r²SCAN predicts that substitutional gold on the titanium site (Au_Ti) in antiferrodistortive TiSrO₃ (charge -3) has a Bader charge of Sr (mean over 3 atoms 3.5 Å from the defect's centre) of 1.62 e, a Bader charge of Ti (mean over 2 atoms 4.0 Å from the defect's centre) of 2.24 e and a Bader charge of Ti (mean over 2 atoms 4.6 Å from the defect's centre) of 2.23 e.
r²SCAN gives the complex formed by substitutional aluminum on the hafnium site and substitutional strontium on the hafnium site (Al_Hf–Sr_Hf) in ZrHfO₄ (Pc) (polar orthorhombic phase, Hf and Zr in alternate (001) planes, charge -3, atom: Sr with 8 O at 2.34 to 3.06 Å, part of the defect) a Bader charge of Sr (ground state) of 1.58 e.
r2SCAN+rVV10 gives Sr adatom on free-standing single-layer hexagonal BN with an SW defect (where it lands from below) (remark: the atom heals the defect) a Bader charge of Sr of 0.17 e, a Hirshfeld moment of Sr of 0.00 μB, a net spin moment of 0.0 μB, a shortest Sr-N distance of 3.80 Å and a shortest Sr-B distance of 3.81 Å.